First-principles data

At the transition-state theory on r2SCAN+rVV10 level, the reaction O-[C3H9Si]* + MoO2Cl2 → O-MoO2Cl* + [C3H9Si]Cl at a full inhibitor layer of hexamethyldisilazane (bound by SiMe3(NHSiMe3) + H* → SiC3H9* + SiC3H11N; 2.8 per nm²), less one molecule per cell, on amorphous SiO2 surface bearing 4.1 OH groups per nm² (surface cell area 1.45 nm², p = 10 Pa) (remark: not checked against measurements; one patch of a glass that a learned potential made; the slab has a lower form; with estimated vibrations) shows a log10(net TOF / s⁻¹) at 250 °C, without competing reactions of -9.4, a log10(net TOF / s⁻¹) at 400 °C, without competing reactions of -7.4 and a log10(net TOF / s⁻¹) at 550 °C, without competing reactions of -6.1.
At the rev-vdW-DF2//r2SCAN+rVV10 level, the reaction SiH3Cl(g) → SiH2Cl* + H* (dissociative adsorption) at two neighbouring rebonded atoms at a step's foot (bare Si and bare Si) on clean vicinal Si(001)-2×1 with rebonded SB steps (4.73 nm² surface cell) (remark: r2SCAN+rVV10 missed its lab check on barriers; the steps were kept buckled, though a level form with spins is lower in some methods) shows an E_a from the adsorbed state of 0.15 eV, a transition-state energy relative to the separated reactants of -0.31 eV and an overall activation energy, largest rise from any state to a later one of 0.15 eV.
At the r2SCAN+rVV10 level, the 6-cation-layer α-Al2O3(11-20) slab (corundum, R-3c) in vacuum (hkl in the 4.8 × 4.8 × 13.0 Å cell setting, 2 H2O/36 Å² adsorbed on each face) (remark: not checked against measurements) shows an interlayer separation Δz between cation planes 1 and 2 (plane 1 at the surface, two-face average) of 2.391 Å, an interlayer separation Δz between cation planes 2 and 3 (plane 1 at the surface, two-face average) of 2.374 Å and an interlayer separation Δz between cation planes 3 and 4 (plane 1 at the surface, two-face average) of 2.375 Å.
At the LAK on r2SCAN geometries level, a Zn atom (neighbours O at 1.95, 2.05 and 2.15 Å; H at 1.56 Å; nearest metal Ga at 3.05 Å; 1.56 Å from the defect) at an O vacancy holding two H (charge 0; as two H on metals; the missing O was bonded to 2 Ga and 2 Zn; nearest metals Ga at 1.9 Å, Zn at 2.3 Å, Zn at 2.7 Å, Zn at 3.0 Å and Ga at 3.0 Å) in a-Ga-Zn-O (cation ratio Ga:Zn = 1:1) (remark: such values missed their lab check; a learned potential made the glass) shows a ⁶⁷Zn NQCC (C_Q) of 31.0 MHz and an electric field gradient asymmetry parameter of 0.76.
According to r2SCAN+rVV10, the reaction Ti* + 4 Hacac(g) → Ti vacancy holding 4 H + Ti(acac)4(g) at a top Ti atom (originally bonded to 5 O) on pristine rutile TiO2(110) (1.15 nm² surface cell) (remark: this method missed its lab check on which materials etch; sensitive to the slab's thickness) has a net reaction energy per atom removed of -1.18 eV.
According to harmonic transition-state theory on r2SCAN+rVV10//rev-vdW-DF2, the reaction chain-C6* → CCCC* + C2* on Si-terminated PtSi(011) (axes b < a < c) (chain-C6: a chain of bare carbon atoms) (remark: the same calculation in rev-vdW-DF2 missed its lab check on barriers) has a lg(k_fwd/s⁻¹) at 200 °C of -7.4, a lg(k_fwd/s⁻¹) at 300 °C of -3.9, a lg(k_fwd/s⁻¹) at 400 °C of -1.5 and a log10 of the backward rate constant in site⁻¹ s⁻¹ at 300 °C and unit coverages of 2.6.
At the r2SCAN+rVV10 level, a surface O atom (bonded to 2 Ga, and to B of the adsorbate; 0.3 Å below the adsorbate-free surface's top heavy atom) beside intact adsorbed BF3 on InGaZnO4 (amorphous, bare surface) (surface coverage 0.86 nm⁻²) (remark: one small patch, and a learned potential made the glass) shows a shortest O–Ga bond length of 1.90 Å, an O-Ga bond length (max) of 1.91 Å and a substrate–adsorbate bond distance d(O–B) of 1.49 Å.
At the CCSD(T)//ωB97X-D3(BJ) level, the gas-phase dissociative ionization e⁻ + YCl2(SMe) → YCl2⁺ + SMe + 2 e⁻ (remark: not checked against measurements) shows a thermochemical onset at 0 K of 10.41 eV.
At the r2SCAN+rVV10 level, an unsupported 8-cation-layer (101) slab cleaved from ferroelectric o-HfO2 (Pca21) (P ∥ c, F⁻(ads) on the P+ face and substitutional F_O on the P− face, 1 of each per 36 Å² cell) (remark: the same calculation in HSE06 missed its lab check; the k-mesh can miss a band edge) shows an E_vac − E_VBM(bulk) at the positive polar surface of 7.08 eV and an ionization energy from the bulk VBM at the negative polar surface of 7.69 eV.
According to DD-r2SCAN, vanadium incorporated on the Si sublattice in beta-Si3N4 (P63/m) (most favourable atomic arrangement for each defect charge) (remark: not checked against measurements) has a defect relaxation volume in charge state +1 at E_F = E_VBM of 3.7 Å3, a V_rel (q = +1, E_F = CBM) of 5.9 Å3, a dE_f/dε_∥ ((001) biaxial strain, tension positive, charge state +1, E_F = E_VBM) of -81 meV/%, a strain derivative of the defect formation energy for uniaxial stress along [100] (tensile strain positive), charge state +1, E_F at the VBM, minimum over defect orientations of -38 meV/% and a max ∂E_form/∂ε for [100] uniaxial stress, tension positive, maximum taken over orientations, charge state q = +1, ε_F = VBM of -15 meV/%.
At the rev-vdW-DF2//r2SCAN+rVV10 level, the reaction MoO2Cl2 → MoO2Cl* + Cl* at a full inhibitor layer of trimethoxy(phenyl)silane (bound by SiPh(OMe)3 → SiC9H13O3* + ½ H2; 1.3 per nm²), less one molecule per cell, on clean Mo(110) (1.54 nm² supercell) (remark: not checked against measurements) shows an E(adsorbed products) − E(separated reactants) of -5.05 eV.
According to optB88-vdW//r2SCAN+rVV10, the reaction HfCp(OMe)3 → Hf(C5H5)(OMe)2* + OMe* (HfCp(OMe)3 = (cyclopentadienyl)trimethoxohafnium) on clean Co(0001) (0.84 nm² supercell) (remark: not checked against measurements) has a reaction energy to the adsorbed products relative to the separated reactants (annealed surface) of -1.68 eV.